{"compound": "Cu atom occupying an Nb site in amorphous NbN", "system": "averaged over sites", "method": "PBEsol on r2SCAN geometries", "remark": "not checked against measurements; a learned potential made the glass; some hops differ from the host atom's; some hops end in hardly any well; only 2 sites gave a value; sites were chosen for an easy hop of the host's atom", "activation energy of the vacancy hop relative to Nb's own (barrier difference less binding) [eV]": -2.24}